DFT results

HfZrTiN3 (C2), B substituting for N (site 2 of 3), 1 in 15 by r²SCAN -> density of states within about 0.4 eV of the Fermi level 0.358 states/eV per atom
Nb3B2 (P4/mbm) by r²SCAN -> density of states within about 0.4 eV of the Fermi level 0.302 states/eV per atom
ordered PtS1.5Te0.5 (P3m1, No. 156) by vdW-DF-C09 -> density of states within about 0.4 eV of the Fermi level 0.257 states/eV per atom
CSi9 (I-4m2, No. 119) by GFN1-xTB (tight binding) -> density of states within about 0.4 eV of the Fermi level 0.070 states/eV per atom
Ti2IrPtSi4 (Pm, No. 6) by PBE -> density of states within about 0.4 eV of the Fermi level 0.466 states/eV per atom
SnGeS2Te2, sheet by revPBE+D3 -> density of states within about 0.4 eV of the Fermi level 0.457 states/eV per atom
Ir by LDA -> density of states within about 0.4 eV of the Fermi level 0.913 states/eV per atom
NbS2 (P6_3/mmc, No. 194), neutral vacancy on the Nb sublattice, 24-atom cell by rev-vdW-DF2 -> density of states within about 0.4 eV of the Fermi level 0.612 states/eV per atom
C11b NbSi2 (I4/mmm) by LDA -> density of states within about 0.4 eV of the Fermi level 0.344 states/eV per atom
Ti2Nb2Co3Ru (Fmmm) by WC -> density of states within about 0.4 eV of the Fermi level 0.946 states/eV per atom, spin polarisation near the Fermi level 18.89 %, largest spin moment on one atom 1.190 μB
NbMoSSe3 (P3m1, No. 156) by r²SCAN (remark: doubtful) -> density of states within about 0.4 eV of the Fermi level 0.391 states/eV per atom
In5AsSb4 (R3m), Te substituting for Sb (site 3 of 4), 8.33% Te by AM05 -> density of states within about 0.4 eV of the Fermi level 0.112 states/eV per atom